Simulation summary

the loss of one H atom from adsorbed AlH3 to the Ru(0001) surface, leaving AlH2* and H* was studied in RPBE//rev-vdW-DF2, where its activation barrier from the adsorbed reactant equals 0.09 eV and its energy of the transition state relative to the gas-phase reactant equals -3.00 eV.
the loss of one H atom from adsorbed CH2CH to the Mo(110) surface, leaving C2H2* and H* was studied in RPBE//rev-vdW-DF2 (remark: the saddle is mainly another motion than the bond's breaking), where its activation barrier from the adsorbed reactant equals 0.05 eV.